Simulation summary

crystal  space group  functional  remark  formation enthalpy [eV/atom]
Ba2SnBiO6  Fm-3m  DFT-HSE06  doubtful: it includes the strain energy of another functional's geometry  -2.02
Mg2ScAu  F-43m  DFT-r2SCAN  -  -0.46
ScRhPtPd  Pmmm  DFT-r2SCAN  -  -0.86
AuNi₅Sn₆  R3̄  PET-OMat-S (machine-learned potential)  -  -0.23
magnesium hexafluorotitanate  C2/m  PET-MAD-S 1.6 (machine-learned potential)  -  -3.79
BSe  Fmm2  r2SCAN+rVV10  -  -0.20
Cd₃SSe₂TeZn  Amm2  SCAN  doubtful: it includes the strain energy of another functional's geometry  -0.60
GaNaO₄Si  I4̄  RPA@r2SCAN  -  -2.53